Computed values

When In$_{2}$Ga$_{5}$PSb$_{6}$ in R3m (+1.2% uniaxial deformation along [0001]) is calculated with N12, the energy relative to the unstrained cell is 1.105 meV/atom and the uniaxial stress, positive in tension is 1.094 GPa.
When Ru$_{2}$Ge$_{3}$ in R-3c (+1% (10-10) biaxial strain) is calculated with r²SCAN, the energy relative to the unstrained cell is 2.610 meV/atom and the mean in-plane stress, positive in tension is 2.588 GPa.
We ran SG4 on Lu$_{2}$Sc$_{6}$SbAs$_{7}$ in Imm2 ([010] axis strained by +2%, remaining dimensions unchanged) and found that its energy relative to the unstrained cell is 4.510 meV/atom and its uniaxial stress, positive in tension is 3.562 GPa.
We ran PET-OMat-S (machine-learned potential) on WV3O8 in Cmmm (-1% biaxial strain in the (001) plane) and found that its energy relative to the unstrained cell is 1.870 meV/atom and its mean in-plane stress, positive in tension is -2.776 GPa.
We ran PET-MAD-S 1.6 (machine-learned potential) on SnSi7C8 in R3m (+1% biaxial strain in the (0001) plane) and found that its energy relative to the unstrained cell is 3.489 meV/atom and its mean in-plane stress, positive in tension is 4.989 GPa.
We ran rev-vdW-DF2 on NbTi$_{2}$SSe$_{5}$ in P3m1 ((0001) biaxial strain, ε$_{∥}$ = +3%, ε$_{⊥}$ = 0) and found that its energy relative to the unstrained cell is 16.32 meV/atom and its mean in-plane stress, positive in tension is 3.948 GPa.
When scheelite-type LuVO4 in I41/a (+3% uniaxial strain along [110]) is calculated with PET-MAD-S 1.6 (machine-learned potential), the energy relative to the unstrained cell is 5.234 meV/atom and the uniaxial stress, positive in tension is 4.902 GPa.
When Ti$_{2}$GaC in R3m (+2% uniaxial deformation along [1-100]) is calculated with SevenNet-0 (machine-learned potential), the energy relative to the unstrained cell is 3.106 meV/atom and the uniaxial stress, positive in tension is 3.591 GPa.
When NiRu7 in P-6m2 (-1.5% biaxial strain in the (10-10) plane) is calculated with PET-OMAD-S (machine-learned potential), the energy relative to the unstrained cell is 11.63 meV/atom and the mean in-plane stress, positive in tension is -9.800 GPa.
We ran PET-OMat-S+D3(BJ) (machine-learned potential) on ordered Cd$_{0.5}$Zn$_{0.5}$Se in P3m1 ((0001) biaxial strain, ε$_{∥}$ = -3.6%, ε$_{⊥}$ = 0) and found that its energy relative to the unstrained cell is 27.17 meV/atom and its mean in-plane stress, positive in tension is -5.100 GPa.
We ran rVV10 on C12H8AuN5O3 in C2 (-0.75% biaxial strain in the (001) plane) and found that its energy relative to the unstrained cell is 0.222 meV/atom and its mean in-plane stress, positive in tension is -0.304 GPa.
We ran r2SCAN+rVV10 on ordered Mo$_{0.25}$W$_{0.75}$Te$_{2}$ in Imm2 (-1% (010) biaxial strain) and found that its energy relative to the unstrained cell is 2.662 meV/atom and its mean in-plane stress, positive in tension is -1.628 GPa.
We ran GFN1-xTB (tight binding) on laitakarite (Bi4Se3) in R-3m (+2.4% uniaxial strain along [11-20]) and found that its energy relative to the unstrained cell is 2.428 meV/atom and its uniaxial stress, positive in tension is 1.194 GPa.
When corundum-type Mg$_{4}$Ta$_{2}$O$_{9}$ (-1% (11-20) biaxial strain) is calculated with GGA-PBEsol, the energy relative to the unstrained cell is 2.175 meV/atom and the mean in-plane stress, positive in tension is -3.001 GPa.
We ran PET-OMat-S (machine-learned potential) on CaLaIrZn in Amm2 (-0.75% uniaxial deformation along [001]) and found that its energy relative to the unstrained cell is 0.224 meV/atom and its uniaxial stress, positive in tension is -0.395 GPa.
When ZrFeCo4 in F-43m (-1.2% biaxial strain in the (001) plane) is calculated with DFT-LDA, the energy relative to the unstrained cell is 3.608 meV/atom and the mean in-plane stress, positive in tension is -4.171 GPa.